DFT results

crystal, case, method, remark, result
amorphous Si3N4 with 4.3 NH2 and 4.3 NH per 100 Å² of surface, "reaction N-H* + HfCp(NMe2)3 → N-Hf(C5H5)(NMe2)2* + HNMe2 (HfCp(NMe2)3 = (cyclopentadienyl)tris(dimethylamido)hafnium) at a full inhibitor layer of octylphosphonic acid (bound by OctPO3H2 + NH2* → PC8H18O3* + NH3; 4.3 per nm²), 1.16 nm² cell, gas at 10 Pa", transition-state theory on optB88-vdW//r²SCAN+rVV10, "not checked against measurements; from a constrained structure, not a true saddle; its edge-sharing tetrahedra may be unusually reactive; one patch of a glass that a learned potential made; other bonds change too; the final products' energy is unknown; the slab has a lower form; with estimated vibrations", "log10 of the net rate per site in s⁻¹, ignoring competing reactions (150 °C) -171.0; log10 of the net rate per site in s⁻¹, ignoring competing reactions (250 °C) -139.1; log10 of the net rate per site in s⁻¹, ignoring competing reactions (350 °C) -117.5"
bare W(110), "reaction [C4H9S]* + W(CO)6 → [C4H9S]W(CO)5* + CO at a full inhibitor layer of butanethiol (bound by BuSH → C4H9S* + ½ H2; 6.1 per nm²), less one molecule per cell,, 1.48 nm² cell, gas at 10 Pa", transition-state theory on optB88-vdW//r²SCAN+rVV10, "not checked against measurements; from a constrained structure, not a true saddle; the reference layer relaxed to a lower form; the top may be a constrained point on the way into the layer; with estimated vibrations", "log10 of the net rate per site in s⁻¹, ignoring competing reactions (150 °C) -18.8; log10 of the net rate per site in s⁻¹, ignoring competing reactions (250 °C) -15.9; log10 of the net rate per site in s⁻¹, ignoring competing reactions (350 °C) -13.9"
bare Ru(0001) surface, "reaction Ir(MeCp)(chd) → Ir(chd)* + MeCp* (Ir(MeCp)(chd) = (1,3-cyclohexadiene)(methylcyclopentadienyl)iridium), 1.01 nm² cell, gas at 10 Pa", transition-state theory on r²SCAN+rVV10, this method missed its lab check on sticking probabilities; a higher saddle may lie on the way; crowded by its periodic images; the adsorbed molecule has a nearly broken bond, "log10 of the net rate per site in s⁻¹, ignoring competing reactions (150 °C) 4.1; log10 of the net rate per site in s⁻¹, ignoring competing reactions (250 °C) 4.1; log10 of the net rate per site in s⁻¹, ignoring competing reactions (350 °C) 4.0; log10 of the net rate per site in s⁻¹, ignoring competing reactions (450 °C) 3.9"
hexagonal La2O3(0001) surface with a hydroxyl density of 10.0 OH/nm², "reaction O-H* + Hf(NMe2)4 → O-Hf(NMe2)3* + HNMe2 (Hf(NMe2)4 = tetrakis(dimethylamido)hafnium) at a full inhibitor layer of butanethiol (bound by BuSH + OH* → C4H9S* + H2O; 5.8 per nm²), less one molecule per cell,, 1.20 nm² cell, gas at 10 Pa", transition-state theory on HSE06-D3(BJ)//r²SCAN+rVV10, "not checked against measurements; from a constrained structure, not a true saddle; the final products' energy is unknown; the slab has a lower form; the surface has many forms, and lower ones may exist; with estimated vibrations", "log10 of the net rate per site in s⁻¹, ignoring competing reactions (150 °C) -58.0; log10 of the net rate per site in s⁻¹, ignoring competing reactions (250 °C) -48.4; log10 of the net rate per site in s⁻¹, ignoring competing reactions (350 °C) -41.9"
amorphous HfO2 with 6.7 OH per nm², "reaction [C8H11O2Si]* + HfCp(NMe2)3 → NMe2* + [C8H11O2Si]Hf(C5H5)(NMe2)2* (HfCp(NMe2)3 = (cyclopentadienyl)tris(dimethylamido)hafnium) at a full inhibitor layer of trimethoxy(phenyl)silane (bound by SiPh(OMe)3 + H* → SiC8H11O2* + CH4O; 2.5 per nm²), 1.19 nm² cell, gas at 10 Pa", transition-state theory on r²SCAN+rVV10, "not checked against measurements; from a constrained structure, not a true saddle; one patch of a glass that a learned potential made; the final products' energy is unknown; with estimated vibrations", "log10 of the net rate per site in s⁻¹, ignoring competing reactions (150 °C) -45.5; log10 of the net rate per site in s⁻¹, ignoring competing reactions (250 °C) -38.2; log10 of the net rate per site in s⁻¹, ignoring competing reactions (350 °C) -33.2"
bare TiN(100) slab, "reaction PC4H10O3* → C4H8 + PH2O3* at a full inhibitor layer of butylphosphonic acid (bound by BuPO3H2 → PC4H10O3* + ½ H2; 5.6 per nm²), 1.78 nm² cell", transition-state theory on rev-vdW-DF2//r²SCAN+rVV10, r2SCAN+rVV10 missed its lab check on layers' densities and losses; faster ways of decomposing weren't searched; other bonds change too; the products may lie far above their lowest places; the saddle may be that of another motion; with estimated vibrations, "log10 of the net rate per site in s⁻¹, ignoring competing reactions (150 °C) -36.1; log10 of the net rate per site in s⁻¹, ignoring competing reactions (250 °C) -26.7; log10 of the net rate per site in s⁻¹, ignoring competing reactions (350 °C) -20.2; log10 of the net rate per site in s⁻¹, ignoring competing reactions (450 °C) -15.6"
methylated amorphous SiO2 with 2.8 Si-CH3/nm² and 1.4 OH/nm² (model of SiOCH), "reaction AlH3(NMe3) → AlH3* + NMe3 (AlH3(NMe3) = trihydrido(trimethylamine)aluminium) at a full inhibitor layer of (dimethylamino)trimethylsilane (bound by SiMe3(NMe2) + H* → SiC3H9* + C2H7N; 0.7 per nm²), 1.45 nm² cell, gas at 10 Pa", transition-state theory on rev-vdW-DF2//r²SCAN+rVV10, not checked against measurements; no saddle was found; one patch of a glass that a learned potential made; the products lie above the transition state; the slab may have a lower form; with estimated vibrations, "log10 of the net rate per site in s⁻¹, ignoring competing reactions (150 °C) -4.1; log10 of the net rate per site in s⁻¹, ignoring competing reactions (250 °C) -3.1; log10 of the net rate per site in s⁻¹, ignoring competing reactions (350 °C) -2.5"
bare Co(0001) surface, "reaction [C4H9O3P]H* + Ru(EtCp)2 → [C4H9O3P]Ru(EtCp)* + EtCpH (Ru(EtCp)2 = bis(ethylcyclopentadienyl)ruthenium) at a full inhibitor layer of butylphosphonic acid (bound by BuPO3H2 → PC4H10O3* + ½ H2; 5.4 per nm²), 1.47 nm² cell, gas at 10 Pa", transition-state theory on optB88-vdW//r²SCAN+rVV10, "not checked against measurements; from a constrained structure, not a true saddle; the final products' energy is unknown; with estimated vibrations", "log10 of the net rate per site in s⁻¹, ignoring competing reactions (150 °C) -86.4; log10 of the net rate per site in s⁻¹, ignoring competing reactions (250 °C) -70.2; log10 of the net rate per site in s⁻¹, ignoring competing reactions (350 °C) -59.1"
amorphous Ta2O5 surface with an OH density of 4.7 nm⁻², "reaction [C5H7O2]* + MoCl5 → Cl* + [C5H7O2]MoCl4* at a full inhibitor layer of acetylacetone (enol) (bound by Hacac + OH* → C5H7O2* + H2O; 3.1 per nm²), less one molecule per cell,, 1.27 nm² cell, gas at 10 Pa", transition-state theory on optB88-vdW//r²SCAN+rVV10, "not checked against measurements; in the adsorbed product the ligand only bridges to the surface; one patch of a glass that a learned potential made; the product can fall back, so it assumes a further step that takes 1 s; the slab has a lower form; with estimated vibrations", "log10 of the net rate per site in s⁻¹, ignoring competing reactions (550 °C) -7.7"
amorphous WO3 with 4.1 OH/nm² (model of the native oxide on W), "reaction O-[C6H11]* + HfCl4 → O-HfCl3* + [C6H11]Cl at a full inhibitor layer of 3-hexyne (bound by hexyne + H* → C6H11*; 2.7 per nm²), less one molecule per cell,, 1.46 nm² cell, gas at 10 Pa", transition-state theory on r²SCAN+rVV10, "not checked against measurements; from a constrained structure, not a true saddle; its electronic state is in doubt; one patch of a glass that a learned potential made; other bonds change too; with estimated vibrations", "log10 of the net rate per site in s⁻¹, ignoring competing reactions (150 °C) -19.2; log10 of the net rate per site in s⁻¹, ignoring competing reactions (250 °C) -15.4; log10 of the net rate per site in s⁻¹, ignoring competing reactions (350 °C) -12.8"
"Mo(110), with half a layer of O in threefold hollows (2×1)", "reaction MoO2Cl2 → MoOCl2* + O* at a full inhibitor layer of butanethiol (bound by BuSH → C4H9S* + ½ H2; 5.0 per nm²), less one molecule per cell,, 1.82 nm² cell, gas at 10 Pa", transition-state theory on rev-vdW-DF2//r²SCAN+rVV10, "not checked against measurements; from a constrained structure, not a true saddle; the inhibitors move aside, over an unknown barrier; the product can fall back, so it assumes a further step that takes 1 s; the reference layer relaxed to a lower form; the top may be a constrained point on the way into the layer; with estimated vibrations", "log10 of the net rate per site in s⁻¹, ignoring competing reactions (250 °C) -3.7; log10 of the net rate per site in s⁻¹, ignoring competing reactions (400 °C) -5.4; log10 of the net rate per site in s⁻¹, ignoring competing reactions (550 °C) -6.9"
bare Cu(111) surface, "reaction [C3H7O]* + HfCp(NMe2)3 → NMe2* + [C3H7O]Hf(C5H5)(NMe2)2 (HfCp(NMe2)3 = (cyclopentadienyl)tris(dimethylamido)hafnium) at a full inhibitor layer of isopropanol (bound by iPrOH → C3H7O* + ½ H2; 3.4 per nm²), 1.48 nm² cell, gas at 10 Pa", transition-state theory on optB88-vdW//r²SCAN+rVV10, not checked against measurements; an unconfirmed saddle; with estimated vibrations, "log10 of the net rate per site in s⁻¹, ignoring competing reactions (150 °C) -13.9; log10 of the net rate per site in s⁻¹, ignoring competing reactions (250 °C) -11.8; log10 of the net rate per site in s⁻¹, ignoring competing reactions (350 °C) -10.3"
"hydroxylated monoclinic ZrO2(-111), with 4.5 bridging OH per nm², carrying the product of Ru(C6H6)(chd) → Ru(C6H6)* + chd", "reaction Ru(C6H6)* + H2 → RuH(C6H6·H)*, 1.33 nm² cell, gas at 10 Pa", transition-state theory on HSE06-D3(BJ)//r²SCAN+rVV10, "not checked against measurements; a lower path may exist; the path runs on past a lower product; the product can fall back, so it assumes a further step that takes 1 s; with estimated vibrations", "log10 of the net rate per site in s⁻¹, ignoring competing reactions (150 °C) -7.6; log10 of the net rate per site in s⁻¹, ignoring competing reactions (250 °C) -8.3; log10 of the net rate per site in s⁻¹, ignoring competing reactions (350 °C) -8.8; log10 of the net rate per site in s⁻¹, ignoring competing reactions (450 °C) -9.1"
amorphous Al2O3 with 7.2 OH per nm², "reaction O-[C8H11O2Si]* + MoCl5 → O-MoCl4* + [C8H11O2Si]Cl at a full inhibitor layer of trimethoxy(phenyl)silane (bound by SiPh(OMe)3 + H* → SiC8H11O2* + CH4O; 1.8 per nm²), less one molecule per cell,, 1.11 nm² cell, gas at 10 Pa", transition-state theory on optB88-vdW//r²SCAN+rVV10, not checked against measurements; an unconfirmed saddle; one patch of a glass that a learned potential made; the slab has a lower form; with estimated vibrations, "log10 of the net rate per site in s⁻¹, ignoring competing reactions (250 °C) 0.8; log10 of the net rate per site in s⁻¹, ignoring competing reactions (400 °C) 2.2; log10 of the net rate per site in s⁻¹, ignoring competing reactions (550 °C) 1.6"
clean TiSi2(001) with the C54 structure, "reaction C2H5O* → C2H4 + OH* at a full inhibitor layer of ethanol (bound by EtOH → C2H5O* + H*; 5.1 per nm²), 1.57 nm² cell", transition-state theory on optB88-vdW//r²SCAN+rVV10, r2SCAN+rVV10 missed its lab check on layers' densities and losses; a lower path may exist; the loss may only thin the layer; the slab has a lower form, "log10 of the net rate per site in s⁻¹, ignoring competing reactions (150 °C) -4.4; log10 of the net rate per site in s⁻¹, ignoring competing reactions (250 °C) -1.1; log10 of the net rate per site in s⁻¹, ignoring competing reactions (350 °C) 1.1; log10 of the net rate per site in s⁻¹, ignoring competing reactions (450 °C) 2.8"
bare Rh(111) surface, "reaction [C6H6N]* + HfCl4 → Cl* + [C6H6N]HfCl3 at a full inhibitor layer of aniline (bound by aniline → C6H6N* + ½ H2; 3.0 per nm²), 0.99 nm² cell, gas at 10 Pa", transition-state theory on optB88-vdW//r²SCAN+rVV10, "not checked against measurements; from a constrained structure, not a true saddle; its electronic state is in doubt; r2SCAN+rVV10's magnetism here may be an artefact; the separated products may be too high; with estimated vibrations", "log10 of the net rate per site in s⁻¹, ignoring competing reactions (150 °C) 3.6; log10 of the net rate per site in s⁻¹, ignoring competing reactions (250 °C) 3.5; log10 of the net rate per site in s⁻¹, ignoring competing reactions (350 °C) 3.7"
"wz-CoO(0001) with 5.7 bridging OH nm⁻², as a model of the native oxide on cobalt", "reaction C2H5O* + H2 → EtOH + H* at a full inhibitor layer of ethanol (bound by EtOH + OH* → C2H5O* + H2O; 5.7 per nm²), 1.40 nm² cell, gas at 10 Pa", transition-state theory on r²SCAN+rVV10, this method missed its lab check on layers' densities and losses; includes a rearrangement of the surface; the loss may only thin the layer; the reference surface relaxed to a lower form, "log10 of the net rate per site in s⁻¹, ignoring competing reactions (150 °C) -7.3; log10 of the net rate per site in s⁻¹, ignoring competing reactions (250 °C) -4.4; log10 of the net rate per site in s⁻¹, ignoring competing reactions (350 °C) -2.6; log10 of the net rate per site in s⁻¹, ignoring competing reactions (450 °C) -1.5"
bare NiAl(110) slab, "reaction Ru(dmbd)(CO)3 → Ru(dmbd)(CO)2* + CO* (Ru(dmbd)(CO)3 = tricarbonyl(2,3-dimethylbutadiene)ruthenium), 0.92 nm² cell, gas at 10 Pa", transition-state theory on rev-vdW-DF2//r²SCAN+rVV10, "this method missed its lab check on sticking probabilities; a higher saddle may lie on the way; the adsorbed molecule has a nearly broken bond; the product can fall back, so it assumes a further step that takes 1 s", "log10 of the net rate per site in s⁻¹, ignoring competing reactions (150 °C) 4.2; log10 of the net rate per site in s⁻¹, ignoring competing reactions (250 °C) 2.7; log10 of the net rate per site in s⁻¹, ignoring competing reactions (350 °C) -0.4; log10 of the net rate per site in s⁻¹, ignoring competing reactions (450 °C) -2.6"
bare Pt(111), "reaction Ru(tmm)(CO)3 → Ru(tmm)(CO)2* + CO* (Ru(tmm)(CO)3 = tricarbonyl(trimethylenemethane)ruthenium) at a full inhibitor layer of 3-hexyne (bound by hexyne → C6H9* + ½ H2; 3.0 per nm²), 1.67 nm² cell, gas at 10 Pa", transition-state theory on optB88-vdW//r²SCAN+rVV10, "not checked against measurements; a higher saddle may lie on the way; a surface atom is drawn up, over an unknown barrier; an unconfirmed saddle; the inhibitors move aside, over an unknown barrier; the product can fall back, so it assumes a further step that takes 1 s; with estimated vibrations", "log10 of the net rate per site in s⁻¹, ignoring competing reactions (150 °C) -27.2; log10 of the net rate per site in s⁻¹, ignoring competing reactions (250 °C) -24.6; log10 of the net rate per site in s⁻¹, ignoring competing reactions (350 °C) -22.8"